| Compound | Space group | Case | Method | Remark | Result |
|---|---|---|---|---|---|
| In2O3 with an amorphous structure | - | O atom (neighbours In at 2.05 Å (which has 4 O), In at 2.14 Å (4 O), In at 2.24 Å (6 O), In at 2.51 Å (6 O); 1.92 Å from the defect) at an O vacancy holding one H (charge -1; as H on metal; the missing O was bonded to 3 In; nearest metals In at 1.8 Å, In at 1.9 Å, In at 2.2 Å, In at 3.5 Å and In at 3.5 Å) | LAK ΔSCF on r2SCAN geometries | not checked against measurements; a learned potential made the glass; it may ionize in a larger cell; metals trap two of the electrons, and in HSE06 such forms are almost never as stable as charge +1; without the cell's charged background, about 0.2 eV higher per unit of positive charge | O 1s binding energy relative to the average for oxygen in the defect-free film -0.37 eV |
| HfSiO4 on (001) silicon | - | O atom (bonded to 3 Hf at 2.02 to 2.33 Å; 2.8 Å into the amorphous HfSiO4 from the interface) in a stack | HSE06 ΔSCF | atoms' shifts narrowly missed their lab check; one small model of the interface | ΔBE(O 1s) vs. the amorphous HfSiO4 interior mean -1.05 eV |
| InGaZnO4 with an amorphous structure | - | O atom (neighbours Zn at 1.97 Å (which has 2 O), Zn at 2.01 Å (4 O), In at 2.20 Å (6 O), In at 2.23 Å (6 O); 2.42 Å from the defect) at an O vacancy holding one H (charge -1; as H on metal; the missing O was bonded to 1 Ga and 2 Zn; nearest metals Ga at 1.7 Å, Zn at 1.9 Å, Zn at 2.1 Å, Ga at 3.2 Å and Ga at 3.6 Å) | LAK ΔSCF on r2SCAN geometries | not checked against measurements; a learned potential made the glass; it may ionize in a larger cell; metals trap two of the electrons, and in HSE06 such forms are almost never as stable as charge +1; without the cell's charged background, about 0.2 eV higher per unit of positive charge | O 1s binding energy relative to the average for oxygen in the defect-free film -0.34 eV |
| Pt/a-SiO2/Pt junction with (111)-oriented electrodes | - | O atom (bonded to 1 Si at 1.62 Å and 2 Pt at 2.13 to 2.14 Å; 1.5 Å outside the electrode's outer plane) in a stack | PBEsol ΔSCF on r2SCAN geometries | atoms' shifts narrowly missed their lab check; one small model of the interface; the stack has a lower, rebuilt form; the shift's zero is unsure by a few tenths of an eV | ΔEB(O 1s) relative to the a-SiO2 average taken 3–5.5 Å from the metal electrode -1.61 eV; initial-state component of the O 1s BE shift (vs. mean BE 3–5.5 Å from the metal in a-SiO2) 0.83 eV; O 1s final-state shift vs. the mean BE in a-SiO2 at 3–5.5 Å from the metal -2.44 eV |
| amorphous indium gallium zinc oxide with an atomic ratio of In:Ga:Zn = 4:2:3 | - | O atom (of a hydroxyl; neighbours In at 2.08 Å (which has 6 O), In at 2.18 Å (5 O), Zn at 2.27 Å (5 O); H at 1.010 Å; 1.01 Å from the defect) at interstitial H (charge +1; as a hydroxyl; nearest metals Zn at 2.5 Å, Zn at 2.5 Å, In at 2.5 Å, Ga at 2.8 Å and Ga at 2.8 Å) | r2SCAN ΔSCF | a learned potential made the glass; without the cell's charged background, about 0.2 eV higher per unit of positive charge | O 1s binding energy relative to the average for oxygen in the defect-free film 0.79 eV |
| rutile TiO2 | P42/mnm | Zn dopant on a Ti site, charge 0, atom: O with 1 O at 1.48 Å and 2 Ti at 1.98 to 2.13 Å, 2.9 Å from the defect | HSE06 ΔSCF on r2SCAN geometries | such values missed their lab check | O 1s core-electron binding energy shift (ΔCEBE) relative to the pristine lattice 2.43 eV |
| amorphous In-Ga mixed oxide with a molar In-to-Ga ratio of 3:1 | - | O atom (neighbours Ga at 1.83 Å (which has 4 O), In at 2.11 Å (5 O), In at 2.19 Å (6 O)), sample 1, generated by quenching, no defect introduced | LAK ΔSCF on r2SCAN geometries | not checked against measurements; a learned potential made the glass | O 1s binding energy relative to the average for oxygen in the defect-free film 0.60 eV |
| amorphous In-Zn mixed oxide with a molar In-to-Zn ratio of 1:3 | - | O atom (neighbours Zn at 1.89 Å (which has 4 O), Zn at 2.07 Å (5 O), In at 2.10 Å (6 O), In at 2.42 Å (6 O); 2.61 Å from the defect) at interstitial H (charge -1; as H on metal; nearest metals Zn at 1.6 Å, Zn at 1.9 Å, In at 2.9 Å, Zn at 3.0 Å and Zn at 3.0 Å) | r2SCAN ΔSCF | not checked against measurements; a learned potential made the glass; usually not the lowest form at this charge; without the cell's charged background, about 0.2 eV higher per unit of positive charge | O 1s binding energy relative to the average for oxygen in the defect-free film -0.73 eV |
| TMS-functionalized α-cristobalite SiO2(101) with 2.4 O-TMS and 2.4 OH per nm² | - | O atom (bonded to C and Si of the surface; accepting an H bond from O) of reacted atomic O (turned into CH3O (with CH3 from the slab, on Si)), 0.61 nm⁻² coverage | PBEsol ΔSCF on r2SCAN+rVV10 geometries | not checked against measurements; one of several forms of this termination; other products may be lower | O 1s CLS relative to O coordinated to 2 H in an isolated H2O molecule -2.47 eV |
| amorphous indium gallium zinc oxide with an atomic ratio of In:Ga:Zn = 4:1:1 | - | O atom (neighbours Ga at 1.84 Å (which has 4 O), In at 2.08 Å (5 O), In at 2.14 Å (5 O), Zn at 2.32 Å (5 O); 2.85 Å from the defect) at an O vacancy holding two H (charge 0; as two H on metals; the missing O was bonded to 2 In, 1 Ga and 1 Zn; nearest metals Ga at 2.0 Å, In at 2.4 Å, Zn at 2.4 Å, In at 2.5 Å and In at 3.2 Å) | HSE06 ΔSCF on r2SCAN geometries | not checked against measurements; a learned potential made the glass | O 1s binding energy relative to the average for oxygen in the defect-free film 0.78 eV |
| amorphous indium gallium zinc oxide with an atomic ratio of In:Ga:Zn = 2:3:1 | - | O atom (of a hydroxyl; neighbours Zn at 2.02 Å (which has 5 O), In at 2.29 Å (5 O), In at 2.34 Å (4 O); H at 0.985 Å; 0.99 Å from the defect) at interstitial H (charge -1; as a hydroxyl; nearest metals Zn at 2.4 Å, In at 2.5 Å, In at 2.5 Å, In at 2.6 Å and In at 2.9 Å) | LAK ΔSCF on r2SCAN geometries | a learned potential made the glass; metals trap two of the electrons, and in HSE06 such forms are almost never as stable as charge +1; includes a lasting rearrangement of the glass; without the cell's charged background, about 0.2 eV higher per unit of positive charge | O 1s binding energy relative to the average for oxygen in the defect-free film 0.44 eV |
| zincblende Si0.5Ge0.5 | - | interstitial F adjacent to interstitial O, an ordered alloy, charge +1, atom: O with 1 Si at 1.61 Å and 1 Ge at 1.85 Å, part of the defect | HSE06 ΔSCF on r2SCAN geometries | such values missed their lab check; one k-point can split like atoms by about 0.3 eV | O 1s core-level shift with respect to the oxygen interstitial in the 0 charge state 0.76 eV |
| bare NiAl (110) substrate | - | O atom (bonded to H and C, and to Al of the surface) of intact adsorbed EtOH, 1.08 nm⁻² coverage | RPBE ΔSCF on r2SCAN+rVV10 geometries | not checked against measurements | core-level O 1s binding-energy shift (relative to O bonded to H and C in gaseous EtOH, after adding the adsorbate-free surface's work function) -0.28 eV |
| 2H-WSe2 | P63/mmc | O dopant on a Se site adjacent to interstitial H, 2H polytype, at the measured lattice, charge +1, atom: O with 1 H at 0.97 Å and 3 W at 2.19 Å, part of the defect | PBEsol ΔSCF on r2SCAN geometries | such values missed their lab check | O 1s XPS chemical shift vs. O on the Se site (q = 0) 2.76 eV |
| monoclinic HfO2(010) between W(110) electrodes | - | O atom (bonded to 3 Hf at 2.03 to 2.15 Å; 4.4 Å into the monoclinic HfO2(010) from the electrode's outer plane) in a stack | LAK ΔSCF on r2SCAN geometries | atoms' shifts narrowly missed their lab check; one small model of the interface; the shift's zero is unsure by a few tenths of an eV | ΔEB(O 1s) relative to the m-HfO2(010) average taken 3–5.5 Å from the metal electrode 0.02 eV |
| amorphous indium gallium zinc oxide with an atomic ratio of In:Ga:Zn = 5:1:6 | - | O atom (of a hydroxyl; neighbours Zn at 2.15 Å (which has 5 O), Zn at 2.20 Å (5 O), In at 2.25 Å (5 O), In at 2.61 Å (6 O); H at 0.998 Å; 1.0 Å from the defect) at interstitial H (charge -1; as a hydroxyl; nearest metals Zn at 2.3 Å, Zn at 2.3 Å, Zn at 2.5 Å, In at 2.6 Å and Ga at 2.7 Å) | HSE06 ΔSCF on r2SCAN geometries | a learned potential made the glass; it may ionize in a larger cell; metals trap two of the electrons, and in HSE06 such forms are almost never as stable as charge +1; includes a lasting rearrangement of the glass; without the cell's charged background, about 0.2 eV higher per unit of positive charge | O 1s binding energy relative to the average for oxygen in the defect-free film 0.98 eV |
| metal-insulator-metal stack (amorphous Al2O3, TiN(001) electrodes, O excess of 5.2 atoms/nm²) | - | O atom (bonded to 1 H at 1.00 Å and 3 Al at 1.91 to 2.09 Å; bonded to the added H; 3.5 Å into the amorphous Al2O3 from the electrode's outer plane) at interstitial H (2.5 Å into the amorphous Al2O3 from the electrode's outer plane) in a stack | LAK ΔSCF on r2SCAN geometries | atoms' shifts narrowly missed their lab check; one small model of the interface; the stack has a lower, rebuilt form; the shift's zero is unsure by a few tenths of an eV | O 1s XPS chemical shift from the mean binding energy 3–5.5 Å from the metal electrode in defect-free amorphous Al2O3 1.16 eV |
| amorphous indium gallium zinc oxide with an atomic ratio of In:Ga:Zn = 3:1:2 | - | O atom (neighbours Zn at 1.87 Å (which has 4 O), Ga at 1.97 Å (5 O), In at 2.13 Å (6 O), In at 2.34 Å (7 O)), sample 6, generated by quenching, no defect introduced | HSE06 ΔSCF on r2SCAN geometries | not checked against measurements; a learned potential made the glass | O 1s binding energy relative to the average for oxygen in the defect-free film 0.19 eV |
| amorphous indium gallium zinc oxide with an atomic ratio of In:Ga:Zn = 1:3:2 | - | O atom (neighbours Ga at 1.89 Å (which has 3 O), Zn at 2.02 Å (4 O), Zn at 2.04 Å (4 O), In at 2.26 Å (6 O); 2.75 Å from the defect) at interstitial H (charge -1; as H on metal; nearest metals Ga at 1.6 Å, Ga at 2.5 Å, Zn at 2.8 Å, Zn at 2.9 Å and Zn at 3.4 Å) | HSE06 ΔSCF on r2SCAN geometries | not checked against measurements; a learned potential made the glass; usually not the lowest form at this charge; includes a lasting rearrangement of the glass; without the cell's charged background, about 0.2 eV higher per unit of positive charge | O 1s binding energy relative to the average for oxygen in the defect-free film -0.04 eV |
| amorphous indium gallium zinc oxide with an atomic ratio of In:Ga:Zn = 2:2:1 | - | O atom (of a hydroxyl; neighbours In at 2.12 Å (which has 6 O), In at 2.25 Å (4 O), In at 2.43 Å (6 O); H at 0.969 Å; 0.97 Å from the defect) at interstitial H (charge -1; as a hydroxyl; nearest metals Ga at 2.7 Å, In at 2.7 Å, In at 2.8 Å, In at 2.9 Å and In at 3.1 Å) | HSE06 ΔSCF on r2SCAN geometries | a learned potential made the glass; metals trap two of the electrons, and in HSE06 such forms are almost never as stable as charge +1; without the cell's charged background, about 0.2 eV higher per unit of positive charge | O 1s binding energy relative to the average for oxygen in the defect-free film 0.69 eV |
| amorphous indium gallium zinc oxide with an atomic ratio of In:Ga:Zn = 3:2:1 | - | O atom (neighbours Ga at 1.83 Å (which has 4 O), Ga at 1.88 Å (4 O), Ga at 1.92 Å (5 O); 2.4 Å from the defect) at an O vacancy (charge 0; the missing O was bonded to 2 In and 2 Ga; nearest metals In at 1.9 Å, Ga at 2.2 Å, In at 2.3 Å, Ga at 2.4 Å and In at 2.9 Å) | r2SCAN ΔSCF | not checked against measurements; a learned potential made the glass | O 1s binding energy relative to the average for oxygen in the defect-free film 0.82 eV |
| amorphous In-Zn oxide (In:Zn = 1:5) | - | O atom (neighbours Zn at 1.97 Å (which has 4 O), Zn at 2.03 Å (5 O), In at 2.21 Å (6 O), In at 2.22 Å (6 O); 3.74 Å from the defect) at an O vacancy (charge +2; the missing O was bonded to 3 In; nearest metals In at 2.1 Å, In at 2.3 Å, In at 2.9 Å, Zn at 2.9 Å and Zn at 3.1 Å) | HSE06 ΔSCF on r2SCAN geometries | not checked against measurements; a learned potential made the glass; includes a lasting rearrangement of the glass; without the cell's charged background, about 0.2 eV higher per unit of positive charge | O 1s binding energy relative to the average for oxygen in the defect-free film -0.68 eV |
| rutile GeO2 | - | N dopant on an O site adjacent to interstitial H, charge 0, atom: O with 3 Ge at 1.89 to 1.94 Å, 2.0 Å from the defect | PBEsol ΔSCF on r2SCAN geometries | such values missed their lab check | O 1s core-electron binding energy shift (ΔCEBE) relative to the pristine lattice 0.06 eV |
| monoclinic HfO2(001) on amorphous SiO2 | - | O atom (bonded to 1 Si at 1.69 Å and 2 Hf at 2.06 to 2.15 Å; 1.9 Å from the defect's centre; 0.2 Å into the monoclinic HfO2 from the interface) at an O vacancy (charge 0; 0.2 Å into the monoclinic HfO2 from the interface) in a stack | PBEsol ΔSCF on HSE06 geometries | atoms' shifts narrowly missed their lab check; one small model of the interface | O 1s binding energy shift with respect to the same atom without the defect -0.13 eV; O 1s chemical shift due to initial-state effects, relative to the same atom in the defect-free system 0.16 eV; final-state (screening) contribution to the O 1s binding energy shift relative to the same atom in the defect-free structure -0.29 eV |
| a-Al2O3/a-InGa3Zn2O8 stack | - | O atom (bonded to 1 Ga at 1.88 Å, 2 Zn at 1.98 to 2.07 Å and 1 In at 2.23 Å; 6.5 Å into the amorphous InGa3Zn2O8 from the interface) in a stack | PBEsol ΔSCF on HSE06 geometries | atoms' shifts narrowly missed their lab check; one small model of the interface | ΔBE(O 1s) vs. the amorphous InGa3Zn2O8 interior mean 0.58 eV; initial-state ΔBE(O 1s) vs. mean line in the a-InGa3Zn2O8 interior 0.69 eV; final-state contribution to the O 1s core-level shift relative to the mean line inside the amorphous InGa3Zn2O8 -0.11 eV |
| amorphous Al2O3 sandwiched between Mo(110) electrodes with 6.2 additional O atoms/nm² | - | O atom (bonded to 3 Al at 1.72 to 1.82 Å; 2.4 Å from the defect's centre; 3.5 Å into the amorphous Al2O3 from the electrode's outer plane) at an O vacancy (3.9 Å into the amorphous Al2O3 from the electrode's outer plane) in a stack | LAK ΔSCF on r2SCAN geometries | atoms' shifts narrowly missed their lab check; one small model of the interface; the stack has a lower, rebuilt form; includes a wider rearrangement of the stack; the shift's zero is unsure by a few tenths of an eV | O 1s XPS chemical shift from the mean binding energy 3–5.5 Å from the metal electrode in defect-free amorphous Al2O3 0.77 eV |
| amorphous In-Zn oxide (In:Zn = 1:1) | - | O atom (of a hydroxyl; neighbours Zn at 2.04 Å (which has 4 O), Zn at 2.05 Å (4 O), In at 2.24 Å (6 O); H at 0.970 Å; 0.97 Å from the defect) at interstitial H (charge +1; as a hydroxyl; nearest metals Zn at 2.5 Å, Zn at 2.5 Å, In at 2.8 Å, In at 2.9 Å and In at 3.1 Å) | HSE06 ΔSCF on r2SCAN geometries | a learned potential made the glass; without the cell's charged background, about 0.2 eV higher per unit of positive charge | O 1s binding energy relative to the average for oxygen in the defect-free film 2.16 eV |
| amorphous Ga-Zn mixed oxide with a molar Ga-to-Zn ratio of 5:1 | - | O atom (of a hydroxyl; neighbours Ga at 1.89 Å (which has 5 O), Ga at 1.90 Å (5 O); H at 1.004 Å; 1.0 Å from the defect) at interstitial H (charge +1; as a hydroxyl; nearest metals Zn at 2.4 Å, Ga at 2.6 Å, Ga at 2.6 Å, Zn at 2.8 Å and Zn at 2.8 Å) | r2SCAN ΔSCF | a learned potential made the glass; without the cell's charged background, about 0.2 eV higher per unit of positive charge | O 1s binding energy relative to the average for oxygen in the defect-free film 0.77 eV |
| metal-insulator-metal stack (amorphous HfO2, TaN(001) electrodes, O excess of 4.8 atoms/nm²) | - | O atom (bonded to 3 Hf at 2.09 to 2.15 Å; 1.9 Å from the defect's centre; 4.3 Å into the amorphous HfO2 from the electrode's outer plane) at an O vacancy (3.8 Å into the amorphous HfO2 from the electrode's outer plane) in a stack | PBEsol ΔSCF on r2SCAN geometries | atoms' shifts narrowly missed their lab check; one small model of the interface; the stack has a lower, rebuilt form; the shift's zero is unsure by a few tenths of an eV | O 1s XPS chemical shift from the mean binding energy 3–5.5 Å from the metal electrode in defect-free amorphous HfO2 0.61 eV; O 1s core-level shift in the initial-state approximation, referenced to the average over sites 3–5.5 Å from the metal in defect-free a-HfO2 0.66 eV; final-state component of the O 1s CLS vs. the mean line in defect-free a-HfO2 at 3–5.5 Å from the metal -0.05 eV |
| amorphous In-Ga-Zn oxide (In:Ga:Zn = 2:1:1) | - | O atom (of a hydroxyl; neighbours In at 2.20 Å (which has 5 O), In at 2.27 Å (6 O), In at 2.42 Å (6 O); H at 0.970 Å; 0.97 Å from the defect) at interstitial H (charge +1; as a hydroxyl; nearest metals In at 2.6 Å, In at 2.7 Å, In at 2.7 Å, Zn at 2.8 Å and Ga at 3.2 Å) | HSE06 ΔSCF on r2SCAN geometries | a learned potential made the glass; without the cell's charged background, about 0.2 eV higher per unit of positive charge | O 1s binding energy relative to the average for oxygen in the defect-free film 2.27 eV |
| amorphous indium gallium zinc oxide with an atomic ratio of In:Ga:Zn = 1:2:1 | - | O atom (of a hydroxyl; neighbours Ga at 1.81 Å (which has 4 O), In at 2.09 Å (5 O); H at 1.025 Å; 1.02 Å from the defect) at an O vacancy holding two H (charge +2; as one H on metal and a hydroxyl; the missing O was bonded to 1 Ga and 3 Zn; nearest metals Zn at 1.8 Å, Zn at 1.9 Å, Zn at 2.1 Å, Ga at 2.4 Å and In at 3.4 Å) | LAK ΔSCF on r2SCAN geometries | a learned potential made the glass; without the cell's charged background, about 0.2 eV higher per unit of positive charge | O 1s binding energy relative to the average for oxygen in the defect-free film 1.31 eV |
| a-ZrO2/a-Al2O3 stack | - | O atom (bonded to 1 Al at 1.84 Å and 2 Zr at 2.06 to 2.10 Å; 1.7 Å from the defect's centre; 1.3 Å into the amorphous ZrO2 from the interface) at an O vacancy (charge +2; 1.7 Å into the amorphous ZrO2 from the interface) in a stack | r2SCAN ΔSCF on HSE06 geometries | atoms' shifts narrowly missed their lab check; one small model of the interface; includes a wider rearrangement of the stack | O 1s binding energy shift with respect to the same atom without the defect 0.31 eV |